DFT results

| Crystal | Symmetry | System | Theory | Average distance between the defect C atom and 4 neighboring Hf atoms [Å] |
|---|---|---|---|---|
| polar orthorhombic hafnium(IV) oxide | Pca2_1 | complex formed by a carbon atom occupying an oxygen lattice site and a vacant oxygen site (C_O–Va_O), net charge -2, oxygen site of coordination number 4, defect symmetry C1 | PBEsol at r2SCAN's lattice | 2.112 |